First-principles data

According to r²SCAN, Sn_Ti in L12 TiAl3 (1 of 8 replaced) has a unit-cell edge length a of 3.993 Å, a mean dopant–neighbour distance over the 12 closest atoms of 2.874 Å and a ΔV/V (per-atom volumes) of 2.787 %.
According to WC, Se_Cl (6-fold site) in RbCl2 (space group I4/mmm, No. 139) (1 of 20 replaced) (remark: doubtful: it includes the strain energy of another functional's geometry) has a ΔE_sub of 2.52 eV.
According to optB88-vdW, V_Pb^{×} in LiNbO3-type ZnPbO3 (space group R3c, No. 161) (40-atom cell, μ_i = μ_i(pure element)) (remark: doubtful: it includes the strain energy of another functional's geometry) has a defect formation energy of 8.14 eV.
According to HSE06, a (110)-oriented surface of ScInZnSe3 (space group Cmcm, No. 63) (thickness t = 3.7 Å) has an avg. NN distance r_NN of 2.493 Å, a slab thickness between the outermost nuclei of 2.518 Å and a separation of the closest pair of atoms of 2.322 Å.
At the GGA-PBEsol level, the (100) surface of Hf2Cu2Ga (space group P4/mbm) (13.0 Å film) shows a surface energy σ of 2.09 J m-2.
At the GGA-PBEsol level, a (101)-oriented surface of Cr8Rh (space group I4/mmm, No. 139) (thickness t = 8.1 Å) shows a surface energy σ of 3.40 J m-2.
At the PBEsol+DMFT level, Ti3In (space group Pmmn, No. 59) shows a largest persistent d-electron local moment in the paramagnet of 0.232 Bohr magnetons, a largest instantaneous d-shell magnetic moment of 1.689 Bohr magnetons and a mass enhancement factor of 1.283.
According to GGA-PBEsol, Sn substituting for Nb in Nb3Te4 (space group P63/m) (1 in 12) has a density of states within about 0.4 eV of the Fermi energy of 0.474 states/eV per atom.
At the r²SCAN level, a (110)-oriented surface of VNiGe (space group Pnma, No. 62) (thickness t = 7.7 Å) shows an avg. NN distance r_NN of 2.336 Å, a slab thickness between the outermost nuclei of 6.913 Å and a separation of the closest pair of atoms of 2.251 Å.
At the LDA level, the (110) surface of Ru4AuAl5 (space group P4/mmm) (4.3 Å film) shows a density of states within about 0.2 eV of the Fermi energy of 1.147 states/eV per atom.
At the HSE06 level, V_La^{×} (next to 3 F) in La2Se2HF (space group P-6m2, No. 187) (cell size N_atoms = 24) (remark: doubtful) shows a net spin magnetic moment per cell of 3 Bohr magnetons and a largest atomic spin magnetic moment of 0.335 Bohr magnetons.
At the r²SCAN level, a (100)-oriented surface of Pd6SnTe2 (space group I4mm, No. 107) (thickness t = 6.0 Å) shows an avg. NN distance r_NN of 2.657 Å, a slab thickness between the outermost nuclei of 4.719 Å and a separation of the closest pair of atoms of 2.572 Å.
At the BEEF-vdW level, Sn_Cd^{×} (site 2 of 2) in Cd3SnSe4 (space group P4/mmm, No. 123) (cell size N_atoms = 32) shows a density of states within about 0.4 eV of the Fermi energy of 0.176 states/eV per atom.
At the GGA-PBEsol level, Al10As3P5Sb2 (space group Pm) shows a volume of 18.0 Å^3/atom.
At the HISS level, Pd_Ir (site 2 of 3) in V3Ir5 (space group Amm2, No. 38) (1 of 20 replaced) (remark: doubtful: the cells may be in different spin or electronic states, so their differences needn't come from the stated change) shows a density of states within about 0.4 eV of the Fermi energy of 0.422 states/eV per atom.
According to GGA-PBEsol, Co6Ge2Si (space group P-62m, No. 189) has a total magnetic moment per atom of 0.56 μ_B/atom.